First-principles data

formula & symmetry & case & functional & WF [eV] & measured \\
\hline
Al3Sc2La & - & (110)-oriented film, approximately 12 Å thick, indexed in the unit cell of the ordered structure & GGA-PBEsol & 3.5 & - \\
Ga2InTe4 & I-42m, #121 & (101) surface plane, thickness t = 16.3 Å & HSE & 5.3 & - \\
hexagonal close-packed aluminum & - & (10-11) surface plane, thickness t = 15.3 Å & r²SCAN & 4.2 & Al (fcc, Fm-3m): work function 4.2 eV (photoelectric) \\
Zn3Ni4Mn2 & C2/m, #12 & (100) surface plane, thickness t = 11.2 Å & DFT-LDA & 3.8 & - \\